Pd incorporated on the Al sublattice in ordered In0.5Al0.5P (P-4m2) was studied in DD-RSH-CAM, where its highest thermodynamically stable charge state equals 1 e and its lowest thermodynamically stable charge state equals -2 e. Within PBEsol, layered hexagonal (held flat) AlN with Zn on 16.7% of the cation sites and Zr on 16.7% of the cation sites (clamped to the wurtzite phase's (0001) plane at -2% biaxial strain, one quasi-random Al32Zn8Zr8N48 cell) (remark: the same calculation in HSE06 missed its lab check) is found to have a calculated bandgap energy (counting any defect levels) of 1.06 eV. Within PBEsol on HSE06 geometries, Au incorporated on the Mg sublattice in magnesium oxide (MgO) (charge +2, spin 1/2, about D4h symmetry) is found to have a net spin magnetization summed over all Au sites of 0.36 electrons, a net spin magnetization summed over all Mg sites of 0.02 electrons and a net spin magnetization summed over all O sites of 0.62 electrons. Nb incorporated on the Zr sublattice in zircon-type ZrSiO4 was studied in DD-RSH-CAM (remark: the carriers may be the host's own; a charge may not be stable; this method missed its lab check), where its lowest thermodynamically stable charge state equals -1 e. A Si atom (in C5H16NSi2; bonded to N and 2 C, and to Co of the surface) of reacted SiMe3(NHSiMe3) (split into C5H16NSi2 (on Co) and CH3 (on Co)) on adsorbate-free Co (0001) facet (0.68 nm⁻² coverage) was studied in r2SCAN+rVV10 (remark: other products may be lower), where its interatomic distance between bonded Si and N atoms equals 1.81 Å, its minimum bond distance r_min(Si–C) equals 1.88 Å, its longest Si–C bond length equals 1.89 Å, its adsorbate–substrate bond distance d(Si–Co) equals 2.31 Å and its z − z(top heavy atom of the adsorbate-free surface) equals 2.2 Å. Within RPBE//rev-vdW-DF2, the reaction MoH2Cp2* → MoHCp2* + H* on Mo(110) precovered with 4.6 H per nm² (in-plane cell area 1.75 nm²) is found to have an ETS(covered) − ETS(clean), both relative to the gas phase of 0.16 eV. the oxygen interstitial (O_i) in the vicinity of the SiO2–4H-SiC(11-20) interface (d = 0.8 Å from interface 1 into a-SiO2, bonding: 2 Si (q = +1), 2 Si (q = -2)) was studied in HSE06 (remark: one site in one model; its rebonding leaves an atom further out short of a bond; the defect moves or rebonds away from this site; its depth differs with its charge; this method missed its lab check), where its isotropic C-13 hyperfine coupling of the atom with the most spin at charge state -1 equals 96.1 MHz. Within DD-PBE0 on HSE06 geometries, Ru on Ge's site in rutile GeO2 (P42/mnm) (charge +1, spin 3/2, about D2h symmetry, nucleus: O with 3 Ge at 1.87 to 1.92 Å, 4.41 Å from the atom with the most spin, mean of 8 alike) is found to have an isotropic ¹⁷O HFCC of -0.29 MHz, an axial component of the ¹⁷O hyperfine tensor, (A∥ − A_iso)/2 of -0.28 MHz, an electric quadrupole interaction constant eQV_zz/h of O-17 of 7.96 MHz and an integrated spin magnetization in the atom's Voronoi volume of 0.003 electrons. The reaction Ga* + 3 F* + NMe3(g) → Ga vacancy + GaF3(NMe3)(g) at a top Ga atom (originally bonded to 5 F) on fivefold site of GaF3(01-12) (surface area of 2.01 nm² per cell) was studied in HSE06-D3(BJ)//r2SCAN+rVV10 (remark: not checked against measurements), where its overall reaction energy, normalized per atom removed equals 2.35 eV. Within TASK on r2SCAN geometries, MgZnO2:Cl (space group Pmc2₁) with Cl substituting 3.12% of O, [Cl_O] = 1.3×10²¹ cm⁻³ (ordered alloy, periodic array of neutral dopants, site beside 2 Mg and 2 Zn, at the undoped r2SCAN lattice, site symmetry m, no spin-orbit coupling) (remark: not checked against measurements) is found to have a calculated undoped band-gap energy Eg0 of 3.779 eV. Within PBEsol with a finer k-mesh on r2SCAN+rVV10 geometries, a short-circuited Ru(0001)/HfO2(001)/Ru(0001) capacitor with a polar Pca2_1 film (8 cation planes thick, hcp Ru strained to fit the film, abrupt single-domain model, polarization counted from cubic fluorite, polarized from bottom to top, with one O moved from the film's outermost layer into the electrode at the top interface, one per 79 Å², neutral cell) (remark: the same calculation in r2SCAN+rVV10 missed its lab check; the electrode is strained by up to 6.4%) is found to have a ΔE for O transfer (film → electrode) of 4.17 eV. Within r2SCAN, H diffusion along the coincidence interface of Cu(111) with C-terminated 3C-SiC(-1-1-1) (lattices matched 13:9 by surface cells, in-plane rotation 13.9°, SiC lattice strained to fit by -1.4% and -1.4%) (remark: this method missed its lab check; an idealized interface) is found to have a segregation energy relative to the most stable site in bulk Cu (negative = favourable) of -0.48 eV.